DFT results

Task: estimate the r²SCAN+rVV10 on rescaled r²SCAN geometries result for S trapped at a vacancy of Al in NbAl3 in I4/mmm (the lowest of the inequivalent Al sites, S next to 4 Nb and 8 Al, including the vacancy's formation, S taken from S2 gas, removed Al referred to the pure element) (remark: not checked against measurements).
Answer: solution energy without ZPE correction 1.04 eV and energy of dissolution (r2SCAN ZPVE included) 1.06 eV

Q: What does optB86b-vdW on r²SCAN geometries give for Ag on Ti's site in TiSi in Pnma (rich limits set by the pure elements or spontaneous vacancies, ignoring other compounds) (remark: not checked against measurements)?
A: The defect formation energy of dissolved Ag, Ti-rich chemical potentials, bulk Ag reference is 3.33 eV and the defect formation energy of dissolved Ag, Si-rich chemical potentials, bulk Ag reference is 1.79 eV.